When an O atom (bonded to 4 Al at 1.94 to 2.17 Å; 2.7 Å from the defect's centre; 2.0 Å into the amorphous Al2O3 from the interface) at an O vacancy (charge +2; 1.9 Å into the amorphous Al2O3 from the interface) in a stack of Al2O3 on InGa3Zn2O8 (both amorphous) is calculated with HSE06 ΔSCF (remark: atoms' shifts narrowly missed their lab check; one small model of the interface), the ΔE_B(O 1s) relative to the same atom in the defect-free system is 1.20 eV.

When an O atom (bonded to 2 Si at 1.64 to 1.66 Å with an angle of 142°; 3.2 Å from the defect's centre; at the Si/SiO2 interface at the channel's upper face) at interstitial H (charge -1; 2.8 Å into the amorphous SiO2 from the Si/SiO2 interface at the channel's upper face) in a stack of ZrO2/SiO2 gate stack on Si(001) is calculated with r2SCAN ΔSCF on HSE06 geometries (remark: atoms' shifts narrowly missed their lab check; one small model of the interface; atoms move off their sites), the O 1s XPS chemical shift from the mean line inside the amorphous SiO2 on the top face of the channel in the defect-free stack is -1.08 eV.

We ran r2SCAN ΔSCF on r2SCAN+rVV10 geometries on an O atom (in C5H2F6O2; bonded to C, and to Si of the surface; accepting an H bond from O) of reacted hexafluoroacetylacetone (enol) (inserted into a surface Si-Si bond) on Si(100)-(2×1):H,NH2 with one of each on every dimer and all NH2 along the same edge of the row (at a coverage of 0.85/nm²) (remark: not checked against measurements; other products may be lower) and found that its core-level O 1s binding-energy shift relative to O bonded to C in gaseous Hhfac is -2.50 eV, its initial-state part of the O 1s shift (relative to O bonded to C in gaseous Hhfac) is -0.73 eV and its final-state (screening) contribution to the O 1s core-level binding-energy shift relative to O bonded to C in gaseous Hhfac is -1.77 eV.

When Sn on Hf's site next to Sr on Hf's site in monoclinic HfO2 in P21/c (charge -2, atom: O with 1 Sn at 1.95 Å, 1 Hf at 2.03 Å and 1 Sr at 2.30 Å, 2.0 Å from the defect) is calculated with r2SCAN ΔSCF (remark: such values missed their lab check), the O 1s binding energy shift with respect to the corresponding site in the pristine bulk is -0.83 eV, the O 1s core-level binding energy shift relative to the average over O sites in the perfect crystal is -1.08 eV, the initial-state O 1s binding-energy shift with respect to the corresponding site in the pristine crystal is -0.85 eV and the final-state term of the O 1s CLS (referenced to the equivalent site in the defect-free bulk) is 0.02 eV.